crystal  symmetry  case  method  remark  result
BCl$_{3}$ adsorption on fluorinated bixbyite In$_{2}$O$_{3}$(111), F coverage 10.1 nm⁻²  -  coverage 0.56 × 10¹⁴ cm⁻², molecular state  HSE06-D3//r2SCAN+rVV10  not checked against measurements; one of several forms of this termination; a bond of the surface opens  adsorption energy (negative if bound) -1.70 eV
F-43m 3C-SiC with 1.56% Mg occupancy of the C site (7.6×10²⁰ cm⁻³)  -  periodic impurity array (q = 0), undoped r2SCAN latt. params., site sym. 3m, w/o SOC  HSE06 on r2SCAN geometries  not checked against measurements; another form is close in energy, and other methods may prefer it; one dopant per cell can't show mixed charge states  number of free carriers per dopant in the host's bands 0.00
interstitial O atom in the vicinity of the a-HfO$_{2}$/a-In$_{2}$O$_{3}$ interface  -  a-HfO$_{2}$ side, 3.4 Å from interface 2, nearest neighbors 3 Hf and 1 O (q = 0), 3 Hf (q = -2)  DFT-HSE06  one site in one model; shallow levels aren't counted  stable charge across the gap of amorphous In2O3 0.00 e
one F atom on free-standing monolayer h-BN with a single B vacancy whose 3 rim atoms are replaced by O  -  -  rev-vdW-DF2 on r2SCAN+rVV10 geometries  r2SCAN+rVV10 missed the one such barrier measured; bonds of the sheet break open; partly strain, at r2SCAN+rVV10's lattice constant  barrier to pass through the sheet from where it lands 1.91 eV; energy relative to the free atom (at the transition state for passing through) -0.24 eV; energy relative to ½ F2 (at the transition state for passing through) 0.93 eV; energy relative to an adatom on the pristine sheet (at the transition state for passing through) 1.84 eV
protolysis reaction PtF$_{6}$(g) + (CH$_{3}$)$_{3}$CNH$_{2}$(g) → Pt((CH$_{3}$)$_{3}$CNH)F$_{5}$(g) + HF(g)  -  -  ωB97X-D3(BJ)  a species has a lower, rearranged form; a species is a high-lying triplet, not what would really form  Pt-N distance (new bond in the first product) 1.99 Å; Pt-N Mayer bond order (new bond in the first product) 0.73; Hirshfeld charge on the Pt in the first product 0.89 e
the aqueous cleavage of the Si-Si bond of SiF3-Si(OH)3 (a cluster model of silicon) by HF2⁻  -  3 further explicit waters, etchant at 1 mol/L, associative path  ωB97M-V/SMD//B3LYP-D4  this method missed its lab check  electronic energy of the third intermediate relative to the separated reactants (with the bond broken and a new group on the center) -61.6 kJ/mol; electronic energy of the fourth transition state relative to the separated reactants (2 H transfers) -36.8 kJ/mol; electronic energy of the product complex relative to the separated reactants -276.7 kJ/mol
an O vacancy with added H near the interface of amorphous La2O3 on amorphous SiO2  -  0.3 Å into the amorphous SiO2 from interface 1  HISS  one site in one model; includes a wider rearrangement of the stack; its depth differs with its charge; the same calculation in HSE06 missed its lab check  transition level above valence band of amorphous La2O3 (+1/-1) 4.52 eV
amorphous ternary oxide containing indium and gallium in a mole ratio of 1 to 2  -  O atom (neighbours Ga at 1.83 Å (which has 4 O), Ga at 1.93 Å (4 O), Ga at 1.94 Å (5 O)), no defects, quench #6, broadening = 1 eV, energy calibrated to expt. ZnO peak  LAK with a full core hole on r2SCAN geometries  not checked against measurements; a learned potential made the glass  peak cross-section of the O K-edge absorption (1st of 3 peaks) 1.24 Mb; peak cross-section of the O K-edge absorption (2nd of 3 peaks) 0.91 Mb; peak cross-section of the O K-edge absorption (3rd of 3 peaks) 0.32 Mb
Au at the coincidence interface of Cu(111) with O-terminated α-quartz SiO2(0001)  -  one solute atom per 0.66 nm², matched at 4:1 surface cells, rotated by 0°, SiO2 strained by 2.8% and 2.8%  RPBE  not checked against measurements; an idealized interface, with no sites tried inside the SiO2  segregation energy from a substitutional site in bulk Cu (negative if bound) (most stable site) -0.15 eV
amorphous ternary oxide containing gallium and zinc in a mole ratio of 2 to 1  -  Zn atom (bonded to 4 O; 3.45 Å from the defect) at an O vacancy with one H 2.6 Å away (charge -1; as H on metal; the missing O was bonded to 3 Ga; the metals nearest to the vacant site are Ga at 1.4 Å, Ga at 1.6 Å, Ga at 2.2 Å, Ga at 3.4 Å and Zn at 3.4 Å)  HSE06 on r2SCAN geometries  such values missed their lab check; a learned potential made the glass; metals trap two of the electrons  quadrupole coupling C_Q of ⁶⁷Zn -19.5 MHz
reaction Ru(CH2CHCHCH2)(PhEt)* → Ru(CH2CHCCH2)(PhEt)* + H* on Ru(10-15) precovered with 5.9 O per nm²  -  1.69 nm² cell, PhEt: ethylbenzene  optB88-vdW//rev-vdW-DF2  the same calculation in rev-vdW-DF2 missed its lab check on clean surfaces' barriers; the layer rearranges into a higher form than its reference, and a lower one may exist; the search may have missed a lower arrangement of the layer  activation barrier from the adsorbed reactant 0.90 eV; energy of the transition state relative to the gas-phase reactant -2.08 eV
wurtzite GaN  P63mc  Fe on Ga's site next to a vacancy of Ga, net spin 5 μB at charge -1 and 6 μB at charge -2  DFT-HSE06  may be a broken-symmetry spin state; the spin is unsure; such values missed their lab check  relaxation energy (charge -1, from the geometry of charge -2) 0.45 eV; Huang Rhys factor (charge -1, from the geometry of charge -2) 9.1; effective phonon energy (charge -1, along the -1/-2 configuration coordinate) 41 meV; relaxation energy (charge -2, from the geometry of charge -1) 0.48 eV; Huang Rhys factor (charge -2, from the geometry of charge -1) 9.4; effective phonon energy (charge -2, along the -1/-2 configuration coordinate) 43 meV
Ge  -  indium-vacancy complex (VGe–InGe), at the measured lattice, charge -2, spin 1/2, about C2h symmetry, nucleus: Ge with 4 Ge at 2.45 to 2.48 Å, 4.16 Å from the atom with the most spin, mean of 4 alike  DFT-HSE06  probably depends on the cell's size; sensitive to the k-mesh; the isotropic part lacks core polarization  principal ⁷³Ge hyperfine value (smallest in size) -1.36 MHz; principal ⁷³Ge hyperfine value (middle in size) -1.41 MHz; principal ⁷³Ge hyperfine value (largest in size) -3.61 MHz
Nb4N3  I4/mmm  La on Nb's site, the lowest of the inequivalent sites  DFT-r2SCAN  -  Bader charge of La 1.38 e; magnetic moment of La 0 μB; relaxation volume 11.9 Å³; shortest La-N distance 2.38 Å; shortest La-Nb distance 3.07 Å
Cl diffusion into the Si-terminated (112) surface of tetragonal WSi$_{2}$  -  θ = 1.2 Cl atoms nm⁻², penetration from the preferred surface site to the preferred site 2.15–4.3 Å deep  RPBE on rescaled rev-vdW-DF2 geometries  not checked against measurements; the saddle leads to a state with a displaced host atom  overall barrier (without zero-point energy) 10.08 eV
InP  -  silicon–nitrogen complex (SiIn–NP), charge +1, C3v symmetry, local vibrational mode: the 2nd highest of 6, 2-fold degenerate  DFT-r2SCAN  -  harmonic wavenumber 408 cm-1; harmonic wavenumber (64-site cell, one k-point) 407 cm-1; harmonic wavenumber (³⁰Si in place of ²⁸Si at the defect's Si) 402 cm-1; harmonic wavenumber (¹⁵N in place of ¹⁴N at the defect's N) 403 cm-1